compound	symmetry	system	theory	lattice parameter a [angstrom]	cell parameter along the b axis [angstrom]	unit-cell edge length c [angstrom]	⟨d⟩ from the doped site to its 12 NNs [angstrom]	atomic volume change ΔΩ/Ω0 [%]
ZrAg5	C2/m	Li_Ag center (next to 12 Ag), 1 out of 30	r2SCAN	9.774	2.932	8.319	2.902	-0.379